Simulation summary

## TaRuIrAl (Pmmm)
rMS-RPBEl results
volume: 14.8 Å3/atom

## CdPbGeO4 (Pmc21), +1.6% biaxial strain in the (100) plane
r2SCAN meta-GGA results
longest Ge bond length in the first coordination shell: 2.007 Å
relative change in the (100) interplanar spacing: -0.981 %

## K₆O₂S (P3̄1m)
SevenNet-l3i5 (machine-learned potential) results
formation energy from the elements: -1.04 eV/atom

## AgCu₂I₄ (P4̄2m)
HSE06 hybrid DFT results
modulus of rigidity (Hill average): 6.16 GPa
E_Hill: 16.73 GPa
second-order elastic constant C11: 26.72 GPa
second-order elastic constant C12: 17.83 GPa
second-order elastic constant C13: 16.97 GPa
second-order elastic constant C33: 21.63 GPa

## AuPbCl3 (Pm), on the lattice of AgPbCl3
DFT (PBEsol) results
lowest optical phonon frequency at Γ (imaginary shown as negative): 42.55 cm⁻¹
average high-frequency dielectric constant: 3.921
n_∞ (orientational average): 1.980

## Zr₃RhCu₂Al₃ (P6̄2m)
DFT (PBEsol) results
ρ(300 K): 59.1 μΩ-cm

## Ba2AuCuP2 (P-6m2)
vdW-DF-cx results
formation energy from the elements: -0.87 eV/atom

## Rb2CdSnCl6 (R-3)
r2SCAN meta-GGA results
volume: 30.4 Å3/atom

## ZnAlGaSe2STe (P1)
TASK results
m_e*: 0.48 m0

## Fe6Co3Ni (Amm2)
SOGGA results
DOS within ~0.4 eV of E_F: 1.036 states/eV per atom
near-E_F spin polarization: -38.49 %
largest local spin magnetic moment μ_spin: 2.555 μ_B

## Cd₃Se₂Te (P3m1), -1.5% biaxial strain in the (0001) plane
rSCAN results
computed bandgap: 0.46 eV

## ordered Ba₀.₅Sr₀.₅Ru₂P₂ (Cmmm)
MACE-MPA-0 (machine-learned potential) results
volume: 19.4 Å3/atom